First-principles data

Crystal  Space group  System  Method  Result
CrF2  P21/c  +2.25% uniaxial strain along [100]  PBEsol+U  net moment 1.3 μB/atom
Bi₂TiAlO₆  R3  -  PBEsol  density of states within about 0.2 eV of the Fermi level 0.359 states/eV per atom
InScN₂  P3m1  -  LDA  bulk modulus 88 GPa
CoFeN₂  P4̄m2  -  PBEsol  lattice constant a 2.957 Å; lattice constant c 4.209 Å; density 6.442 g/cm³; mean distance to the nearest neighbour 1.807 Å; shortest distance from Fe to its first shell of neighbours 1.800 Å; longest distance from Fe to its first shell of neighbours 1.800 Å